DFT results

Compound, Symmetry, Case, Method, Remark, Isotropic ¹⁷O hyperfine coupling a [MHz], Axial ¹⁷O hyperfine coupling b (A∥ = a + 2b) [MHz], Quadrupole coupling eQVzz/h of ¹⁷O [MHz], Net spin on the atom (in its Voronoi cell) [electrons]
monoclinic hafnia, P21/c, "Mo interstitial (Mo_i), charge +2, spin 1, about Ci symmetry, nucleus: O with 4 Hf at 2.18 to 2.44 Å and 1 Mo at 2.37 Å, 2.37 Å from the atom with the most spin, mean of 2 alike", PBEsol on HSE06 geometries, the ground state is unsure, 0.32, 0.97, -3.44, 0.017